DFT results

Q: What does transition-state theory on r2SCAN+rVV10 (no better than guessing on published processes) give for the initial uptake of tetrakis(tert-butoxo)hafnium after the inhibitor bis(dimethylamino)dimethylsilane (100 Pa; a full layer wherever it stays) on bare Cu(111) vs. a-SiO2 (4.1 OH/nm²) (precursor partial pressure 10 Pa) (remark: this method missed its lab check on sticking probabilities; first steps on ideal surfaces, not a film's selectivity; one patch of a glass that a learned potential made; the slab has a lower form; this approach missed its lab check on selectivity; uptake on SiO2 may be too high)?
A: The log10 of the uptake rate on Cu(111) over that on SiO2 (150 °C) is 18.3 and the log10 of the uptake rate on Cu(111) over that on SiO2 (250 °C) is 15.7.